{"compound": "hydrogen-terminated Ge(001)-2×1 surface", "system": "reaction BH3(g) + H* → BH2* + H2(g) (exchange with a surface group; the two bonds swap partners) at a surface Sn atom next to Ge, 2.56 nm² cell", "method": "r²SCAN+rVV10", "B–Sn distance for the bond formed in the reaction, in the product [angstrom]": 2.22}
{"compound": "bare amorphous Al2O3", "system": "surface Al atom (bonded to 5 O; 2.4 Å below the adsorbate-free surface's top heavy atom) beside reacted BCl3 (split into BCl2 (on Al and O) and Cl (on Al)), coverage 0.90 per nm²", "method": "r²SCAN on r²SCAN+rVV10 geometries", "remark": "one small patch, and a learned potential made the glass; other products may be lower", "ground-state q_Bader(Al) [e]": 2.51, "Al Bader charge (core-hole state, incl. hole charge) [e]": 2.97}
{"compound": "single Sn-for-Mo substitution 2.4 Å deep in the Si-terminated (10-11) slab of hexagonal MoSi2", "method": "rev-vdW-DF2", "remark": "metastable, as a structure with a displaced host atom lies over 1 eV lower", "h_Sn above the clean-surface top atomic plane [angstrom]": -2.27, "off-site relaxation distance of tin [angstrom]": 0.23, "closest tin–silicon contact distance [angstrom]": 2.69, "closest tin–molybdenum contact distance [angstrom]": 3.04, "atoms-in-molecules (AIM) charge of tin [e]": 0.29, "greatest distance moved by a host atom [angstrom]": 0.49}
{"compound": "Re-substituted 2H-MoS2 (P63/mmc, 2% of Mo replaced, N_Re = 3.7×10²⁰ cm⁻³)", "system": "bulk layered crystal, periodic array of neutral dopants, at the undoped r2SCAN+rVV10 lattice, no spin-orbit coupling", "method": "r²SCAN on r²SCAN+rVV10 geometries", "remark": "not checked against measurements", "calculated intrinsic band gap of the host material [eV]": 1.030}
{"compound": "α-cristobalite SiO2(101) with 4.9 single silanols per nm²", "system": "band of the Si-O stretch of OH bonded to Si (mixed with the wag of SiH2 bonded to N and O; the lower in wavenumber of 2 such; 2 modes per cell) at the reacting site after the step O-SiMe3* + SiH2(NEt2)2 → O-SiH2(NEt2)* + SiMe3(NEt2) (earlier: SiMe3(NMe2) binds at O-H and loses NMe2 as HNMe2), 1.6 nm² cell", "method": "DFT-PBEsol", "remark": "such values missed their lab check in r2SCAN+rVV10; the product may have lower forms", "mean harmonic wavenumber weighted by IR intensity [cm-1]": 890}
{"compound": "Si", "system": "Ca_i defect, charge 0, spin 1, about C3v symmetry, nucleus: Si with 4 Si at 2.34 to 2.49 Å and 1 Ca at 2.82 Å, 2.82 Å from the atom with the most spin, mean of 3 alike", "method": "r²SCAN on HSE06 geometries", "remark": "probably depends on the cell's size; the isotropic part lacks core polarization", "isotropic hyperfine constant a(²⁹Si) [MHz]": 1.23, "axial component b of the ²⁹Si hyperfine tensor (A∥ = a + 2b) [MHz]": -0.99}
{"compound": "Ru(0001)-(2×2) with 0.25 ML of O in hcp sites", "system": "surface O atom (bonded to Ru, and to Si of the adsorbate; 0.7 Å above the adsorbate-free surface's top heavy atom) beside intact adsorbed SiH2(NMe2)2, coverage 0.99 per nm²", "method": "RPBE ΔSCF on r²SCAN+rVV10 geometries", "remark": "its lab check passed, but had no case like this; at best metastable, as a reacted form is lower; a bond of the surface opens", "O 1s binding energy (referenced to the Fermi level, calibrated to one measured line) [eV]": 529.30}
{"compound": "CH2CH2OH adsorbed on a (111) iridium surface already carrying 1.9 ethylcyclopentadienyl ligands per square nanometer", "system": "1.61 nm² cell", "method": "RPBE//rev-vdW-DF2", "remark": "the same calculation in rev-vdW-DF2 missed its lab check on clean surfaces; the clean surface's cell may differ in width", "change in adsorption energy relative to the clean surface (positive = weaker binding) [eV]": 0.25}
{"compound": "parallel bilayer GaSe with AbbA BccB stacking", "system": "at -2% biaxial strain, sites lettered from the bottom, anions in capitals", "method": "r²SCAN+rVV10", "remark": "not checked against measurements", "VBM energy at 0.17 of the way from Γ to K, with the vacuum level above the slab set to zero [eV]": -5.856, "share of the VBM partial charge density in layer 1 from the bottom [%]": 49, "share of the VBM partial charge density in layer 2 from the bottom [%]": 51, "conduction band edge at M with respect to the vacuum level above the slab [eV]": -3.548, "layer-projected weight of the conduction band minimum (CBM) on layer 1 from the bottom [%]": 54, "layer-projected weight of the conduction band minimum (CBM) on layer 2 from the bottom [%]": 46}
{"compound": "MoF5 adsorbed on the CH3-precovered Si-terminated Mo3Si(110) surface (5.9 CH3/nm²)", "system": "1.35 nm² cell", "method": "RPBE//rev-vdW-DF2", "remark": "the same calculation in rev-vdW-DF2 missed its lab check on clean surfaces; the layer rearranges into a higher form than its reference, and a lower one may exist", "binding energy to the surface (negative if bound) [eV]": 0.37}
{"compound": "S diffusion along the coincidence interface of Ir(111) with N-terminated TiN(111)", "system": "matched at 16:13 surface cells, rotated by 13.9°, TiN strained by 0.8% and 0.8%", "method": "RPBE", "remark": "the same calculation in r2SCAN missed its lab check; an idealized interface", "migration energy of the S–vacancy pair on Ir sites along [-101] [eV]": 2.46, "migration energy of the S–vacancy pair on Ir sites along [1-21] [eV]": 2.46, "energy barrier for S interstitial or interstitialcy migration along [-101] [eV]": 1.29, "energy barrier for S interstitial or interstitialcy migration along [1-21] [eV]": 1.29}
{"compound": "wurtzite AlN", "space_group": "P63mc", "system": "Be on Al's site next to Ca on Al's site, charge -1, spin 1/2, about C1 symmetry, nucleus: Ca with 5 N at 2.18 to 2.92 Å, part of the defect, 2.21 Å from the atom with the most spin", "method": "PBEsol on HSE06 geometries", "C_Q(⁴³Ca) [MHz]": -2.16, "Voronoi spin population of the atom [electrons]": 0.050}